Q: What does HSE06 give for a H_i-O_i pair in hexagonal lanthanum oxide (P-3m1) (in its lowest form at each charge) (remark: the same atoms are lower as another defect; the pair may not be bound; not checked against measurements)?
A: The transition level above valence band (+2/+1) is 0.44 eV, the pressure coefficient of the transition level's height above the valence band (+2/+1) is -17 meV/GPa and the pressure coefficient of the transition level's depth below the conduction band (+2/+1) is 22 meV/GPa.